First-principles data

## InBr (indium bromide) in Cmcm, two-dimensional (2D) nanosheet, 3-layer
PBE0@PBE results
CBM depth below vacuum: 2.7 eV

## 1T-HfSe₂ in P3̄m1, two-dimensional (2D) nanosheet, 4-layer
HSE06 results
CBM depth below vacuum: 4.9 eV

## GeSi₃ in P3m1, (112̄0) slab, 7.7 Å film with H-terminated surfaces
PBEsol results
CBM depth below vacuum: 3.2 eV

## chalcopyrite ZnSnP₂, (110) slab, 7.9 Å thin film
PBE+D3(BJ) results
CBM depth below vacuum: 4.5 eV
experimental value: ZnSnP2 (chalcopyrite, I-42d): electron affinity = 4.25 eV

## wurtzite ZnSe, (101̄0) slab, 10.3 Å thin film
PBEsol results
CBM depth below vacuum: 4.0 eV
experimental value: ZnSe (cubic, F-43m): electron affinity = 4.09 eV

## Lu₂Se₃ (lutetium selenide) in Immm, (010) slab, 5.5 Å thin film
PBE0@PBE results
CBM depth below vacuum: 3.1 eV

## SnGeO4 in P21/c, (001) surface, 10.3 Å film
PBE results
CBM depth below vacuum: 6.2 eV

## As2Sb2SeTeS4, sheet
HSE06@PBE results
remark: doubtful
CBM depth below vacuum: 4.6 eV

## LiNbO₃ (lithium niobium oxide), slab cut parallel to the (0001) plane, thickness ≈ 9 Å, K substituted for the outermost Li
PBE results
CBM depth below vacuum: 0.5 eV

## R-Nb₂O₅, (100) slab, 19.4 Å thin film
LAK results
CBM depth below vacuum: 4.3 eV
experimental value: Nb2O5 (phase not stated): electron affinity = 4.33 eV

## BN in P-6m2, sheet, 2 layers
HSE06@PBE results
remark: doubtful
CBM depth below vacuum: 1.0 eV
experimental value: BN (cubic, F-43m): electron affinity = -0.3 eV

## GeSb2SeTe3 in R3m, sheet, 1 layer
r2SCAN results
remark: doubtful
CBM depth below vacuum: 4.0 eV

## InS (indium sulfide) in P6₃/mmc, two-dimensional (2D) nanosheet, 1 monolayer
PBE0@PBE results
CBM depth below vacuum: 3.9 eV

## Ti₂N₂O in Cmc2₁, (110) slab, 10.3 Å thin film
PBE results
CBM depth below vacuum: 2.6 eV

## KF (potassium fluoride), slab cut parallel to the (110) plane, thickness ≈ 11 Å, Na substituted for the outermost K
HSE06 results
CBM depth below vacuum: 1.3 eV

## CaHfO₂Te in I4mm, (100) slab, 7.6 Å thin film
PBE results
CBM depth below vacuum: 1.9 eV